Computed values

At the r2SCAN+rVV10 level, Li3Mg2Sn3 (space group C2/m, No. 12) shows a density ρ of 4.09 g/cm3, a formation energy with respect to competing phases of 109 meV/atom, an E_coh of 2.60 eV per atom and an electronic density of states at the Fermi level N(EF) of 0.26 per eV per atom.